DFT results

- AlV₃ in P4/mmm, Ta on the vanadium site (Ta_V) (9-fold site), 16.7% Ta: optB88-vdW mean density of states in a window of roughly ±0.4 eV centred on EF 0.861 states/eV per atom
- ZnMg₃Se₄ in P4̄3m, Sb on the Se site (SbSe), 1 in 16: hybrid DFT (HSE06) computed largest energy gap near the Fermi level 1.816 eV, computed highest occupied to lowest unoccupied eigenvalue gap 0.000 eV, net magnetic moment of the simulation cell (spin only) 1 μB, largest local spin magnetic moment μ_spin 0.290 μB
- Y₄PoTe₃ in Pm3̄m: hybrid DFT (HSE06) average volume per atom 29.5 Å3/atom
- Cu₂BaO₂ in I4₁/amd, Pb on the Cu site (PbCu), 1 in 12: DFT (r2SCAN) (remark: doubtful) net magnetic moment of the simulation cell (spin only) 0.333 μB, largest local spin magnetic moment μ_spin 0.050 μB
- CdSr₂PAs in Cmc2₁: DFT-PBEsol speed of sound (shear waves, polycrystal) 2.448 km s⁻¹, Debye temperature derived from elastic moduli 269.4 K
- (110)-oriented RhIr₂Fe surface in Pmm2, 6.5 Å film: DFT (r2SCAN) (remark: not the ground state) total magnetic moment per atom 0.76 μB per atom
- (100)-oriented SnPb₄SSe₄ surface in I4/m, 9.5 Å film: DFT-PBEsol ionization energy 4.53 eV
- PbSnSSe in Cm, Te substituting for Se (next to 2 Pb and 3 Sn), 1 in 6: hybrid DFT (HSE06) (remark: doubtful: it includes the strain energy of another functional's geometry) ΔE_sub 0.48 eV
- TiPd2 in I4/mmm, Lu substituting for Pd, 1 in 18: hybrid DFT (HSE06) mean density of states in a window of roughly ±0.4 eV centred on EF 0.358 states/eV per atom
- Au₄Ba₃ in R3̄, neutral Ba vacancy (VBa), 28-atom cell: hybrid DFT (HSE06) mean density of states in a window of roughly ±0.4 eV centred on EF 0.409 states/eV per atom
- InGa5Al2As8 in R3m, neutral In-on-Ga antisite (site 3 of 5), 48-atom cell: hybrid DFT (HSE06) computed largest energy gap near the Fermi level 1.064 eV, computed highest occupied to lowest unoccupied eigenvalue gap 1.064 eV
- Ni₂RuCoSi₂ in Pmn2₁: DFT-PBEsol total magnetic moment per atom 0.12 μB per atom